Simulation summary

[HSE06 on r2SCAN geometries] diamond (space group Fd-3m) doped with 3.12 at.% substitutional antimony on carbon sites (5.5×10²¹ atoms/cm³), periodic dopants in charge state q = 0, undoped lattice parameters from r2SCAN, w/o SOC (remark: not checked against measurements): Fermi level relative to the conduction band minimum of the undoped host at the same electron concentration with a jellium background = 0.670 eV
[HSE06 on r2SCAN geometries] BP (F-43m) with Se on 1.56% of the P sites (6.7×10²⁰ cm⁻³), periodic array of neutral dopants, at the undoped r2SCAN lattice, no spin-orbit coupling (remark: not checked against measurements): Fermi level relative to the conduction band minimum of the undoped host at the same electron concentration with a jellium background = 0.201 eV
[LAK on r2SCAN geometries] S-doped cubic BN (F-43m) with 6.25% of the N sites substituted (5.3×10²¹ cm⁻³), periodic dopants in charge state q = 0, undoped lattice parameters from r2SCAN, w/o SOC (remark: not checked against measurements): Fermi level relative to the conduction band minimum of the undoped host at the same electron concentration with a jellium background = 1.112 eV
[LAK on r2SCAN geometries] wurtzite CdS (P63mc) with Cl on 2.78% of the S sites (5.5×10²⁰ cm⁻³), periodic array of neutral dopants, at the undoped r2SCAN+rVV10 lattice, no spin-orbit coupling (remark: not checked against measurements): Fermi level relative to the conduction band minimum of the undoped host at the same electron concentration with a jellium background = 0.887 eV